We ran HISS on a neutral Co-on-B antisite in MnCo3B2 [Fmm2] (36-atom cell) and found that its mean density of states in a window of roughly ±0.4 eV centred on E$_F$ is 0.138 states/eV per atom, its spin polarization near E$_F$ is 16.13 %, its total spin magnetic moment of the cell is 49.9 Bohr magnetons and its maximum spin magnetic moment on a single atom is 3.567 Bohr magnetons.
When Hf substituting for Sn in L12 Ni3Sn [Pm-3m] (1 in 8) is calculated with SCAN+rVV10, the mean density of states in a window of roughly ±0.4 eV centred on E$_F$ is 0.748 states/eV per atom.
We ran HSE on a Cd atom occupying a Ga lattice site (5-fold site) in orthorhombic Ba$_2$Zn$_4$Ga$_3$Ge [C222] (1-in-9 replacement) and found that its mean density of states in a window of roughly ±0.4 eV centred on E$_F$ is 0.382 states/eV per atom.
We ran GGA-PBEsol on a neutral Ag-site vacancy in tetragonal Au$_9$Ag$_2$Sn [P4/mmm] (24-site supercell) and found that its mean density of states in a window of roughly ±0.4 eV centred on E$_F$ is 0.360 states/eV per atom.